Simulation summary

Task: estimate the r²SCAN on r²SCAN+rVV10 geometries result for a surface N atom (bonded to 2 H and Si, and to Hf of the adsorbate; donating an H bond to N; 0.1 Å below the adsorbate-free surface's top heavy atom; one of 3 alike) beside the adsorbed product of the step Hf-N-H* + Si2Cl6 → Hf-N-Si(SiCl3)Cl2* + HCl (earlier: HfCl4 binds at N-H and loses Cl as HCl, then NH3 replaces the grafted group's Cl with NH2, releasing HCl (three times); SiCl3 = trichlorosilyl) on β-Si3N4(0001) surface with 6.0 NH2 and 6.0 NH groups per nm² (surface coverage 0.67 nm⁻²) (remark: the product may have lower forms).
Answer: Bader charge of N (ground state) -1.63 e, Bader charge of N (with the core hole, counting its charge) -1.46 e and range of the initial-state N 1s shifts over the like atoms (highest less lowest) 0.37 eV